Calculations on SrAl2TiO6 [R-3] with r²SCAN (remark: without LO-TO splitting) yield a top optical phonon of 679 cm⁻¹. Calculations on Cd3SnS4 [P4/mmm] with HSE (remark: without LO-TO splitting) yield a top optical phonon of 259 cm⁻¹. Calculations on GaB4P4Sb [Imm2] with PET-MAD-S 1.6 (machine-learned potential) (remark: without LO-TO splitting) yield a top optical phonon of 752 cm⁻¹. With vdW-DF-cx, we obtain for Rb2CaCl4 [I4/mmm] a calculated smallest direct gap of 5.180 eV. With HISS, we obtain for Rh2CuAl [I4/mmm] (in the unit cell of Pt2CuAl) a density of states within about 0.2 eV of the Fermi level of 0.423 states/eV per atom and a mean Fermi velocity of 7.457 10⁵ m/s. Calculations on Na2CdTe2 [P3m1] with HSE yield a calculated smallest direct gap of 1.360 eV. Calculations on Ta4Nb3 [P6/mmm] with GGA-PBEsol yield an energy of formation of 0.1 eV per atom. Calculations on BaCaAu2P2 [P-3m1] with GGA-PBEsol yield a lowest optical phonon at the zone centre (negative if imaginary) of 59.17 cm⁻¹.